r²SCAN with half a core hole gives a hydroxyl's O at interstitial H (charge +1) in amorphous indium-gallium oxide (2:1 In:Ga) (remark: such values missed their lab check; a learned potential made the glass; some sites include a lasting rearrangement of the glass) an arithmetic mean of the oxygen K-edge onsets of 33 sites (defined at 0.25 Mb, 1 eV spectral broadening, energy axis calibrated with the measured ZnO peak) of 533.43 eV, a minimum O K-edge absorption onset over 33 sites (cross-section threshold 0.25 Mb, 1 eV broadening, calibrated to the measured ZnO peak) of 532.55 eV, a highest O K-edge XAS onset energy among 33 sites (at a cross section of 0.25 Mb, broadened by 1 eV, aligned to the experimental ZnO peak) of 534.42 eV, a 1σ dispersion in the onset position of the oxygen K absorption edge over 33 sites of 0.47 eV, a site-averaged O K-edge XANES onset energy (7 sites with 2 In nearest neighbors, 0.25 Mb cross-section criterion, 1 eV broadening, energy scale aligned with the measured ZnO peak) of 532.94 eV and an average O K-edge NEXAFS onset energy (4 sites each bonded to 2 In and 1 Ga, 0.25 Mb cross-section criterion, 1 eV broadening, aligned using the experimental ZnO peak) of 533.56 eV.

harmonic transition-state theory on r²SCAN+rVV10//rev-vdW-DF2 predicts that the reaction Si2Cl6* → SiCl2SiCl3* + Cl* on Ni/Si-terminated NiSi(010) (axes b < a < c) (remark: the same calculation in rev-vdW-DF2 missed its lab check on barriers; DFT didn't follow the whole path) has a log10 of the forward rate constant in s⁻¹ at 200 °C of 9.7, a log10 of the forward rate constant in s⁻¹ at 300 °C of 10.2, a log10 of the forward rate constant in s⁻¹ at 400 °C of 10.5, a log10 of the backward rate constant in site⁻¹ s⁻¹ at 300 °C and unit coverages of -4.6 and a log10 of the reactive sticking coefficient at 300 °C of -1.7.

r²SCAN on r²SCAN+rVV10 geometries gives a C atom (in a molecule with no bond to the surface; bonded to O and 3 C) of intact adsorbed tBuOH on α-cristobalite SiO2(101) with 4.9 Q³ silanols/nm² (coverage 0.61 × 10¹⁴ cm⁻²) a C Bader charge (ground state) of 0.47 e, a Bader charge on C in the core-hole state, including the charge of the hole of -0.59 e and an adsorbate's uptake of Bader electrons in response to core ionisation (overstates the charge transfer) of 0.07.

r2SCAN gives C on Si's site next to Hf on Si's site in β-Si3N4 in P63/m (net spin 0 μB at charge 0 and 1 μB at charge -1) (remark: such values missed their lab check) a free-to-bound emission linewidth at 0 K (electron capture in charge state 0) of 0.49 eV and a free-to-bound emission linewidth at 0 K (hole capture in charge state -1) of 0.63 eV.

ωB97M-V//ωB97X-D3(BJ) predicts that the gas-phase dissociation Pd(NH2)(acac)⁻ → Pd(NH2)⁻ + acac (acac: acetylacetonato) (remark: not checked against measurements) has an energy of dissociation at 0 K of 3.37 eV.

HSE06 on r²SCAN geometries predicts that an In atom (neighbours O at 2.07, 2.15, 2.22, 2.22, 2.24 and 2.25 Å; nearest metal Zn at 2.99 Å; 6.53 Å from the defect) at interstitial H (charge 0; as a hydroxyl; nearest metals Ga at 2.4 Å, Zn at 2.6 Å, In at 2.7 Å, Ga at 3.2 Å and Zn at 3.2 Å) in reduced-density amorphous InGaZnO4 (ρ = 4.75 g cm⁻³) (remark: a learned potential made the glass; it may ionize in a larger cell) has a l = 0 component of the spin population in the atom's PAW augmentation sphere of 0.004 electrons, a spin-up minus spin-down p occupancy of the atom's PAW sphere of 0.000 electrons and a d-projected spin population within the atomic PAW sphere of 0.000 electrons.

rev-vdW-DF2 predicts that the loss of one H atom from adsorbed HCOOH to the Mo(110) surface, leaving COOH* and H*, at a CH2CHCHCH2 precoverage of 1.8 per nm² (in-plane cell area 1.12 nm²) (remark: the layer has a lower arrangement that the search missed; the barrier may be too high, as the path starts above the reactants' lowest state) has a length of the breaking C-H bond in the transition state of 1.43 angstrom, a rigid-slab imaginary frequency at the first-order saddle point, given as a positive number of 592 cm^-1, a net Bader charge on the adsorbate in the activated complex of -1.03 e and a ΔZPE‡ (forward) of -0.14 eV.

r²SCAN with a full core hole gives an O atom (neighbours Ga at 1.86 Å (which has 4 O), Ga at 1.91 Å (5 O), In at 2.14 Å (6 O); 3.73 Å from the defect) at an O vacancy (charge +2; the missing O was bonded to 1 In and 2 Ga; nearest metals Ga at 2.5 Å, In at 2.7 Å, In at 3.4 Å, Ga at 3.6 Å and Ga at 3.7 Å) in amorphous In-Ga oxide (In:Ga = 1:5) (1 eV broadening, energy scale calibrated to ZnO's measured peak) (remark: such values missed their lab check; a learned potential made the glass; includes a lasting rearrangement of the glass) an O K-edge absorption onset at a cross section of 0.25 Mb of 532.15 eV, an O K-edge absorption centroid position in the 528–548 eV window of 538.69 eV, an O K-edge XAS peak position (1st of 3 peaks) of 533.7 eV, an O K-edge absorption peak energy (2nd of 3 peaks) of 536.3 eV and an O K-edge absorption peak energy (3rd of 3 peaks) of 539.2 eV.

ωB97M-V/SMD//B3LYP-D4 with no outer waters gives [Ce(C4H5O6)(H2O)6]²⁺(aq) (square antiprismatic, doublet, ligand bound by 1 alcohol OH and 1 carboxyl O, protonated at alcohol O, carboxyl O and coordinated alcohol O; ligand, in any protonation state: L-tartrate) a Wiberg bond index (WBI) for Ce–O(carboxyl) of 0.47, a WBO(Ce–OH, ligand alcohol) of 0.28, a minimum Ce–water Wiberg bond order of 0.29 and a max Wiberg BO for Ce–aqua bonds of 0.33.

HSE06+D3(BJ)//r²SCAN+rVV10 predicts that the Sn_n cluster (n = 6) adsorbed on a 1T-phase SnS2 monolayer (best structure from the search, no reaction with the substrate) (remark: the same calculation in r2SCAN+rVV10 missed its lab check) has a cluster binding energy per atom vs. separated adatoms on the surface (positive = bound) of 0.67 eV, a binding energy per atom relative to free atoms (positive = bound) of 2.96 eV and an energy required to break up into separate 4- and 2-atom clusters on the surface of 1.66 eV.

RPBE//r²SCAN+rVV10 predicts that the etch step HF(g) → F (on 1 Ta) + H (on 1 OH) (HF splitting its H-F bond, starting over Ta and O) on amorphous Ta2O5 with 4.7 OH per nm² (1.27 nm² cell) (remark: not checked against measurements; one patch of a glass that a learned potential made; the surface is metastable, as it has a lower form) has an E_ads of the reactant (negative if bound) of -0.70 eV, a reaction energy from separated reactants to product of -0.16 eV and an energy of the same dissociation from the separated reactants to its lowest product found, which may be bonded otherwise than in the equation of -0.86 eV.

HSE06 ΔSCF on r²SCAN+rVV10 geometries predicts that a surface In atom (bonded to 5 O, and to S of the adsorbate; 0.8 Å below the adsorbate-free surface's top heavy atom; one of 2 alike) beside reacted H2S (split into SH (on In) and H (on O)) on clean (111) facet of bixbyite-structured In2O3 (coverage 0.56 × 10¹⁴ cm⁻²) (remark: its lab check passed, but had no case like this; other products may be lower) has an In 3d5/2 relative binding energy (substrate line set to zero) of 0.10 eV.

r2SCAN predicts that the S–H complex (S_P–H_i) in zinc-blende InP in F-43m, no. 216 (ground-state structure at each charge state q) (remark: the pair may not be bound) has a (2+/0) thermodynamic transition level above the valence band edge of 0.57 eV, a dε(+2/0)/dP, referenced to the VBM of -39 meV/GPa and a rate of change with pressure of EC − ET for the (+2/0) level of 125 meV/GPa.

RPBE predicts that KTaO3 in Pm-3m (cubic perovskite structure, in shear on (001) along [110], other stresses relaxed) (remark: past the first instability in r2SCAN) has a shear stress (true) at 7% applied shear strain of 6.84 GPa, a shear stress (true) at 10.5% applied shear strain of 10.3 GPa, a shear stress (true) at 14% applied shear strain of 13.8 GPa, a shear stress (true) at 17.5% applied shear strain of 17.4 GPa, a shear stress (true) at 21% applied shear strain of 21.0 GPa and a shear stress (true) at 24.5% applied shear strain of 24.5 GPa.

HSE06 gives a near-interface V_Ga at Al2SiO5/GaN(0001) (6.1 Å inside GaN from its Ga-polar (0001) interface with Al2SiO5 (interface 1), bonded to 4 N) (remark: one site in one model; a metastable level; a broken-symmetry spin state; this method missed its lab check) a position of the vertical +1 → 0 level above the top of the valence band of GaN of 1.14 eV, a reorganisation energy released in charge state 0 after vertical charge transition from +1 of 0.37 eV, a position of the vertical 0 → +1 level above the top of the valence band of GaN of 0.40 eV, a reorganisation energy released in charge state +1 after vertical charge transition from 0 of 0.37 eV and a configuration coordinate displacement ΔQ for the +1/0 transition of 1.7 amu^½ Å.

PW6B95-D3(BJ)//ωB97X-D3(BJ) gives the insertion channel of the gas-phase GeH2 + ScCl3 reaction leading to Sc(GeH2Cl)Cl2 (remark: the same calculation in ωB97M-V missed its lab check on transition metals' reaction enthalpies; the bond is only partly broken in the product) an enthalpy change from reactants to products at 298 K of -139.0 kJ/mol.

binary-encounter-Bethe (BEB) theory on Hartree-Fock orbitals with an ωB97M-V threshold predicts that gaseous BCl2(NC4H8) (name: dichloro(pyrrolidino)borane) (remark: not checked against measurements) has a total EI cross section (70 eV) of 19.0 Å², a total EI cross section (100 eV) of 18.6 Å², a total EI cross section (200 eV) of 14.7 Å², a total EI cross section (500 eV) of 8.61 Å² and a total EI cross section (1000 eV) of 5.21 Å².

ωB97X-D3(BJ) gives the gas-phase protolysis SiH(CH3)3 + HBr → SiHBr(CH3)2 + CH4 a length of the new silicon–bromine bond in the first reaction product of 2.23 angstrom, a Mayer bond order of the new Si-Br bond in the first product of 1.08, a Hirshfeld partial charge on the Si atom of the first product of 0.35 e, a length of the new hydrogen–carbon bond in the second reaction product of 1.10 angstrom and a Mayer bond order (MBO) of the newly formed H–C bond in the second product of 1.00.

LC-ωPBE-D3(BJ)/SMD//B3LYP-D4 predicts that water-induced Si-C bond scission in the Si(OH)3-CH2Si(OH)3 cluster model of SiC or SiCO in aqueous solution (3 additional explicit water molecules, pure water, associative mechanism) (remark: this method missed its lab check; in ωB97M-V/SMD it lies below a neighboring minimum, so is no barrier from that side) has a relative Gibbs free energy of TS1 (Si-O bond forming and 2 H transfers, 25 °C, separated reactants set to zero) of 93.5 kJ/mol.

PBEsol on HSE06 geometries gives the Se–Te complex (SeSi–TeSi) in c-Si (charge +1, spin 1/2, about C3v symmetry, nucleus: Te with 3 Si at 2.57 Å, part of the defect, 4.08 Å from the atom with the most spin) (remark: probably depends on the cell's size; sensitive to the k-mesh) an atomic spin population (Voronoi partitioning) of 0.012 electrons.

PBEsol gives perfect-lattice fcc Ir (uniaxial tension normal to (331) at 0 K, lateral lattice fixed, no shear, minimal cell (slip suppressed)) (remark: not checked against measurements) an ideal tensile strength (maximum normal stress) of 50.1 GPa.

rev-vdW-DF2 predicts that the surface reaction H2O_ads → OH_ads + H_ads on Rh(211) with 7.5 × 10¹⁴ cm⁻² of preadsorbed O (in-plane cell area 1.07 nm²) (remark: not checked against measurements) has an energy change of the surface reaction, each species adsorbed on its own of 0.15 eV.

r2SCAN predicts that zinc blende GaN with Ca on 18.8% of the cation sites and compensating vacancies on 6.25% of the N sites (stress-free, one quasi-random Ga39Ca9N45 cell) (remark: not checked against measurements) has a relative energy (wurtzite phase = 0) of 80.9 meV per formula unit.

r²SCAN on HSE06 geometries gives the Bi–vacancy pair (E center) (BiGe–VGe) in alpha-Ge (at the measured lattice, charge -2, spin 1/2, about Cs symmetry, nucleus: Ge with 3 Ge at 2.47 to 2.52 Å, with the most spin, mean of 2 alike) (remark: probably depends on the cell's size; sensitive to the k-mesh) an atomic spin population (Voronoi partitioning) of 0.145 electrons.

HISS predicts that interstitial O near the a-HfO2/a-In2O3 interface (6.9 Å deep in the amorphous In2O3 measured from interface #1, number of bonds: 2 to O for charge +2 e, 4 to In for charge -2 e) (remark: one site in one model; a metastable level in HSE06; its depth differs with its charge; the same calculation in HSE06 missed its lab check) has a (+2/+1) charge transition level above the VBM of amorphous In2O3 of 1.94 eV, a (+1/0) charge transition level above the VBM of amorphous In2O3 of 1.57 eV and a (-1/-2) charge transition level above the VBM of amorphous In2O3 of 1.60 eV.

r²SCAN+rVV10 gives ZrO2 in the antipolar orthorhombic phase, space group Pbca (No. 61) (-3% biaxial strain relative to the polar phase's (101) plane, lowest-energy orientation for this phase) (remark: not checked against measurements) a relative energy with respect to the ferroelectric Pca2_1 film of -28.7 meV per formula unit.

HSE06 ΔSCF on r²SCAN+rVV10 geometries gives a surface Ga atom (bonded to 3 As, and to O of the adsorbate; 0.6 Å below the adsorbate-free surface's top heavy atom) beside intact adsorbed acetic acid on bare In0.5Ga0.5As(110) (coverage 0.69 per nm²) (remark: its lab check passed, but had no case like this; the alloy is an ordered stand-in) a Ga 2p3/2 relative binding energy (substrate line set to zero) of 0.15 eV.

HSE06 predicts that a Ge dangling bond (backed by three Ge) with N in place of the Ge near the interface of GeO2 on Ge(001) (1.4 Å into the Ge from interface 2) (remark: one site in one model) has a net magnetic moment (spin only) in charge state 0 of 0.00 μB, a d_min of the N atom (bond to Ge, q = 0) of 1.954 angstrom and an IAO atomic charge of N for the defect in charge state 0 of -0.81 e.

LDA on r²SCAN+rVV10 geometries gives a shorted capacitor of wurtzite Al0.67Sc0.33N (0001) on Pt(111) and under Zr-ended ZrN(111) (8 cation planes thick, ordered alloy with zigzag chains of the rarer cation, fcc Pt and rock-salt ZrN strained to fit the film, abrupt single-domain model) (remark: not checked against measurements; a band edge may be pinned at the Fermi level) a difference in electron barrier height averaged over both contacts (upward minus downward polarisation) of -0.55 eV.

PBE0-D3(BJ)/SMD//B3LYP-D4 with no outer waters gives the aqueous conversion of [Ca(C2O4)(OH)(H2O)6]⁻ (distorted dodecahedral, singlet, ligand bound by 1 carboxyl O) to [Ca(C2O4)(OH)(H2O)4]⁻ (capped trigonal prismatic, singlet, ligand bound by 2 carboxyl O) (balanced by liquid water; ligand, in any protonation state: oxalate) (remark: not checked against measurements) a standard ΔG at 25 °C of -23.2 kJ/mol.

PBEsol predicts that Cd-doped wurtzite ZnS with Cd on 16.7% of cation sites (stress-free, single Zn40Cd8S48 special quasirandom structure, lowest-barrier path found without constraints for polarization reversal in 48 formula units) (remark: not checked against measurements) has a polarization switching barrier of 76.1 meV per formula unit.

LAK on r²SCAN geometries predicts that rutile GeO2 (P42/mnm) with Ce on 6.25% of the Ge sites (2.2×10²¹ cm⁻³) (periodic array of neutral dopants, at the undoped r2SCAN lattice, site symmetry mmm, no spin-orbit coupling) (remark: the same calculation in HSE06 missed its lab check; another form is close in energy, and other methods may prefer it; other states lie between the host-like edges) has a calculated shift in bandgap energy from the undoped to the doped crystal (host-like band edges) of 0.367 eV.